Simulation summary

Task: estimate the DFT (r2SCAN) result for an N dangling bond (backed by three Ga) near the interface of Si3N4 on the polar faces of Al0.25Ga0.75N (0.9 Å into the Al0.25Ga0.75N from interface 2, the N face, (000-1), of Al0.25Ga0.75N against Si3N4, total charge 0, reaction: N• + H2 → N-H + H) (remark: one path at one site in one model; not checked against measurements).
Answer: reaction energy ΔE_r with non-interacting reactants and non-interacting products 0.07 eV

Task: estimate the RPBE result for a Ga DB backed by three N atoms near the interface of SiO2 with the polar faces of GaN (0.7 Å into the GaN from interface 1, the Ga face, (0001), of GaN against SiO2, total charge 0, reaction: Ga• + H2 → Ga-H + H) (remark: one path at one site in one model; not checked against measurements).
Answer: reaction energy ΔE_r with non-interacting reactants and non-interacting products 1.53 eV